Simulation summary

Formula; Symmetry; Case; Theory; Remark; Result
SrMg6Ga2; P4/mmm; indium-for-magnesium substitution (InMg) (site 1 of 3), 1 out of 24; vdW-DF-cx; -; density of electronic states g(E) within roughly 0.4 eV on either side of the Fermi level 0.390 states/eV per atom
Rb2NbVO2I8; P-1; -; LDA; -; "density of electronic states g(E) within roughly 0.4 eV on either side of the Fermi level 0.346 states/eV per atom; spin polarization near the Fermi level 29.01 %; largest atomic spin magnetic moment 0.688 Bohr magnetons"
Si4C3Sn; R3m; neutral tin vacancy (VSn), 32-atom supercell; MVS; -; density of electronic states g(E) within roughly 0.4 eV on either side of the Fermi level 0.174 states/eV per atom
Sc3CoIn; P63/mmc; -; HSE06; -; density of electronic states g(E) within roughly 0.4 eV on either side of the Fermi level 0.588 states/eV per atom
CaMg3; P63/mmc; -; SOGGA; -; density of electronic states g(E) within roughly 0.4 eV on either side of the Fermi level 0.605 states/eV per atom
Ag3BiSe4; I-42m; -; PBEsol; -; density of electronic states g(E) within roughly 0.4 eV on either side of the Fermi level 0.577 states/eV per atom
Y6GaTe5; C2/m; -; PBEsol; -; density of electronic states g(E) within roughly 0.4 eV on either side of the Fermi level 0.421 states/eV per atom
Sc4SiAsS2; P2/m; Al substituting for Si, 1 in 4; LDA; -; density of electronic states g(E) within roughly 0.4 eV on either side of the Fermi level 0.341 states/eV per atom
alpha-Ta2C; -; gallium-for-tantalum substitution (GaTa), with 8.33% gallium; r²SCAN+SOC; -; density of electronic states g(E) within roughly 0.4 eV on either side of the Fermi level 0.296 states/eV per atom
TaFe4Au; F-43m; cadmium-for-gold substitution (CdAu), 1 out of 4; PBEsol; -; "density of electronic states g(E) within roughly 0.4 eV on either side of the Fermi level 0.781 states/eV per atom; spin polarization near the Fermi level -16.58 %; net magnetic moment of the simulation cell (spin only) 24.64 Bohr magnetons; largest atomic spin magnetic moment 1.678 Bohr magnetons"
Sr5Ag2Zn; Fmmm; Y substituting for Sr (9-fold site), 1 in 20; r²SCAN+SOC; -; density of electronic states g(E) within roughly 0.4 eV on either side of the Fermi level 0.791 states/eV per atom
RuIr3Si2; Pmc21; -; HSE06; -; density of electronic states g(E) within roughly 0.4 eV on either side of the Fermi level 0.316 states/eV per atom
Ta2WMoSe8; P1; -; r²SCAN+rVV10; doubtful: the cells may differ in a second way, such as a distortion that only some of them made, so their differences needn't come from the stated change; density of electronic states g(E) within roughly 0.4 eV on either side of the Fermi level 0.455 states/eV per atom
YTiAu6; Pmm2; -; r²SCAN+SOC; -; density of electronic states g(E) within roughly 0.4 eV on either side of the Fermi level 0.475 states/eV per atom
beta-ZrSi; Cmcm; Ni substituting for Si, 1 in 12; PBEsol; -; density of electronic states g(E) within roughly 0.4 eV on either side of the Fermi level 0.445 states/eV per atom
MgCo4Ga3; R-3m; silicon-for-gallium substitution (SiGa) (8-fold site), 1 out of 12; HSE06; -; density of electronic states g(E) within roughly 0.4 eV on either side of the Fermi level 0.166 states/eV per atom
Sr2NiSi3; Pmm2; -; PBEsol+SOC; -; density of electronic states g(E) within roughly 0.4 eV on either side of the Fermi level 0.431 states/eV per atom
ZrNi6Ge6; P-31m; -; LDA; -; density of electronic states g(E) within roughly 0.4 eV on either side of the Fermi level 0.634 states/eV per atom
ScCu4Al; F-43m; germanium-for-aluminum substitution (GeAl), 1 out of 4; r²SCAN+SOC; -; density of electronic states g(E) within roughly 0.4 eV on either side of the Fermi level 0.269 states/eV per atom
BaAgAlGaSn; C2; -; PBEsol; -; "density of electronic states g(E) within roughly 0.4 eV on either side of the Fermi level 0.372 states/eV per atom; mixing enthalpy with respect to Imm2 BaAgAlGa2 and Imm2 BaAgAlSn2 -11.85 meV atom⁻¹"
CoCu2Al4; R-3m; neutral cobalt antisite on the copper site (CoCu), 28-atom supercell; AM05; -; "density of electronic states g(E) within roughly 0.4 eV on either side of the Fermi level 0.516 states/eV per atom; spin polarization near the Fermi level -13.01 %; net magnetic moment of the simulation cell (spin only) 2.567 Bohr magnetons; largest atomic spin magnetic moment 0.655 Bohr magnetons"
Al4Zr2C5; C2/m; -; LDA; -; density of electronic states g(E) within roughly 0.4 eV on either side of the Fermi level 0.172 states/eV per atom
PtAu2Zn; I-4m2; silver-for-platinum substitution (AgPt), 1 out of 8; BEEF-vdW; -; density of electronic states g(E) within roughly 0.4 eV on either side of the Fermi level 0.257 states/eV per atom
HfAu4; Fmmm; -; LDA; -; density of electronic states g(E) within roughly 0.4 eV on either side of the Fermi level 0.393 states/eV per atom
Y2GaSi2; P4/mbm; neutral gallium vacancy (VGa), 30-atom supercell; r²SCAN; -; density of electronic states g(E) within roughly 0.4 eV on either side of the Fermi level 0.338 states/eV per atom
MgY4Rh5; P4/mmm; hafnium-for-yttrium substitution (HfY) (14-fold site), 1 out of 16; HSE06; -; density of electronic states g(E) within roughly 0.4 eV on either side of the Fermi level 0.295 states/eV per atom
BaRh3Ge2; P6/mmm; lanthanum-for-barium substitution (LaBa), 1 out of 6; TPSS; -; density of electronic states g(E) within roughly 0.4 eV on either side of the Fermi level 0.349 states/eV per atom
HfZr4In; P2/m; -; TM; -; density of electronic states g(E) within roughly 0.4 eV on either side of the Fermi level 1.161 states/eV per atom
Ni2In2Bi; P3m1; neutral nickel antisite on the bismuth site (NiBi), 30-atom supercell; MS-PBEl; -; density of electronic states g(E) within roughly 0.4 eV on either side of the Fermi level 0.497 states/eV per atom
A15 V3As; Pm-3n; -; r²SCAN; -; density of electronic states g(E) within roughly 0.4 eV on either side of the Fermi level 0.689 states/eV per atom
Sr2MgIr4Sb3; P-4m2; -; MS-PBEl; -; density of electronic states g(E) within roughly 0.4 eV on either side of the Fermi level 0.516 states/eV per atom
Mg2Pd3Si; R-3m; -; r²SCAN+SOC; -; density of electronic states g(E) within roughly 0.4 eV on either side of the Fermi level 0.241 states/eV per atom